{"compound": "Fr2Rb6Te3Se", "space_group": "Fmm2", "method": "PBEsol", "average high-frequency dielectric constant": 3.655, "long-wavelength refractive index n∞ averaged over polarisation directions": 1.912}
{"compound": "MgCd₂HgS₄", "space_group": "I-42m", "system": "biaxial ε∥ = -1%, (001) plane", "method": "PBEsol", "remark": "doubtful", "average high-frequency dielectric constant": 6.311, "long-wavelength refractive index n∞ averaged over polarisation directions": 2.512}